Computed values

With LDA on r²SCAN+rVV10 geometries, we obtain for a t-HfO2 (101) slab in vacuum (P42/nmc, 6 cation layers) (indexed on a 3.6 × 3.6 × 5.2 Å cell, bare, doped with 1 Ta for Hf and 1 N for O per 45 Å² cell, dopants in the second cation layer) (remark: the same calculation in r2SCAN+rVV10 missed its lab check; includes the doped film's leaving its phase; the doped film is only metastable with the dopants in the middle) a segregation energy from the film's middle (negative if favorable) of -0.746 eV per Ta.